Computed values

Calculations on gaseous SnH2Et (name: ethyldihydridotin) with B2GP-PLYP-D3(BJ)//ωB97X-D3(BJ) (remark: not checked against measurements) yield a first vertical ionization energy of 7.72 eV, a first adiabatic ionization energy of 6.95 eV, a vertical electron affinity of 1.11 eV, an AEA of 1.71 eV and a vertical photodetachment energy of the anion of 2.12 eV.